Computed values

Task: estimate the PET-OMat-S (machine-learned potential) result for TiWCu<sub>3</sub>Ni<sub>3</sub> (No. 25).
Answer: lowest optical phonon frequency at Γ (imaginary shown as negative) -100.1 cm⁻¹

Q: What does AM05 give for hcp Cd (biaxially strained by -4.5% in the (0001) plane)?
A: The lowest optical phonon frequency at Γ (imaginary shown as negative) is 41.06 cm⁻¹.

Q: What does Tersoff (force field) give for ordered Ge<sub>0.75</sub>Si<sub>0.25</sub> (No. 12) (biaxially strained by +1.6% in the (100) plane)?
A: The lowest optical phonon frequency at Γ (imaginary shown as negative) is 161.7 cm⁻¹.

Task: estimate the PET-OMat-S (machine-learned potential) result for Cd2STe (P3m1) (+3% biaxial strain in the (0001) plane, other dimensions held).
Answer: lowest optical phonon frequency at Γ (imaginary shown as negative) 36.14 cm⁻¹

Task: estimate the PET-OMat-S (machine-learned potential) result for Hf<sub>2</sub>TiC<sub>3</sub> (No. 139).
Answer: lowest optical phonon frequency at Γ (imaginary shown as negative) 128.7 cm⁻¹

Task: estimate the r²SCAN result for LiBiO<sub>3</sub> (No. 148) (in the unit cell of LiNbO<sub>3</sub>).
Answer: lowest optical phonon frequency at Γ (imaginary shown as negative) 98.01 cm⁻¹

Q: What does GGA-PBEsol give for TaN (No. 194)?
A: The lowest optical phonon frequency at Γ (imaginary shown as negative) is 121.4 cm⁻¹.

Q: What does GGA-PBEsol give for 4H-SiC (P63mc) (-0.5% biaxial strain in the (10-10) plane)?
A: The lowest optical phonon frequency at Γ (imaginary shown as negative) is 188.0 cm⁻¹ and the mean electronic dielectric constant ε<sub>∞</sub> is 7.187.
Measurements on unstrained SiC (4H, P63mc) find an electronic permittivity of 6.78 (along c).